At the MACE-MPA-0 (machine-learned potential) level, a neutral Te vacancy (site 5 of 6) in a sheet of BiSb3Te6 (20-atom cell, from the pure elements) shows a formation energy E_f of 1.01 eV.

According to vdW-DF, the neutral Vac_O defect (site 3 of 10) in kyanite (Al2SiO5) (32-atom cell, chemical potentials of the pure elements) (remark: doubtful: it includes the strain energy of another functional's geometry) has a formation energy E_f of 5.86 eV.